At the r²SCAN level, MgAg7BeIn23As16Se16 [P1] shows a net magnetization of 0.00 Bohr magnetons per atom. According to the study of adsorption in HSE06 (starting from r2SCAN's structures), the (110) surface of YCu3Al2 [Cmmm] has an Ead of H using HSE06 of -0.74 eV, an Ead of N using HSE06 of -1.59 eV and a HSE06 adsorption energy difference ΔE_H* − ΔE_N* of 0.85 eV. According to r2SCAN+U, MgNi2(BO3)2 [Pnnm] has a volume per atom of 9.1 A^3/atom. According to r2SCAN+rVV10, Sm3Sc(HO2)(SeO4)4(OH)3·4H2O [P1] has a formation energy from the elements of -1.58 eV atom⁻¹. At the r²SCAN level, Bi3AsO6 [C2/m] shows a net magnetization of 0.00 Bohr magnetons per atom. At the LDA level, the cobalt manganese molybdenum nitride CoMn3MoN5 [P63mc] (compare: mixture) shows a LDA equilibrium volume of 8.29 A^3/atom, a LDA formation energy of -0.452 eV atom⁻¹ and a maximum local magnetic moment (LDA) of 2.20 Bohr magnetons. At the r²SCAN level, intermetallic HfTa3Ni2 [Fmm2] shows a bulk elastic modulus of 206 GPa. At the r²SCAN level, the sodium calcium cobalt nitride Na5Ca7Co4N12 [C2] shows a magnitude of the spin polarisation P at the Fermi energy of 12 % and a ferromagnetic stabilization energy relative to the lowest competing magnetic order of -22.9 meV per magnetic atom.